optB86b-vdW predicts that AP-stacked bilayer PtS$_{2}$ along the sliding path from AbC AcB to AbC BaC (under +2% biaxial strain, stacking listed bottom to top, anions in uppercase) (remark: not checked against measurements) has a τ$_{max}$ for interlayer sliding of 581 MPa.